First-principles data

Cs₆Sn₂Bi₅Sb (P1, No. 1)
functional: r2SCAN
ΔEf: -0.45 eV per atom

B₄As₃P (P4̄3m, No. 215)
functional: MACE-MPA-0 (machine-learned potential)
ΔEf: -0.12 eV per atom

Ca2NH (Fd-3m)
functional: PET-OMAD-S (machine-learned potential)
ΔEf: -0.89 eV per atom

IrPdZnSn (I-4m2)
functional: SevenNet-0 (machine-learned potential)
ΔEf: -0.32 eV per atom